crystal, symmetry, system, theory, average bond length from Pt to its 12 closest atoms [angstrom]
AgPt, "Pmmm, No. 47", "(3,3) superlattice", PBE, 2.840
PdPtNi2Zn4, "Pmmm, No. 47", "(2,2) superlattice", PBE, 2.710